crystal  space group  functional  result
CmNiOs  Imma, orthorhombic  r2SCAN meta-GGA  density 16.24 g/cm³; energy above competing phases 17 meV/atom; cohesive energy 5.78 eV/atom; states at Fermi level 0.73 per eV per atom
Ba3Sm4O9  R3  r2SCAN meta-GGA  density 6.58 g/cm³; energy above competing phases 41 meV/atom
BaMn₂Si₂  I4/mmm, tetragonal  r2SCAN meta-GGA  density 4.86 g/cm³; cohesive energy 3.96 eV/atom; states at Fermi level 0.199 per eV per atom
B₆CaHfY  P6mm, hexagonal  r2SCAN meta-GGA  density 6.05 g/cm³; energy above competing phases 84 meV/atom; cohesive energy 6.16 eV/atom; states at Fermi level 0.23 per eV per atom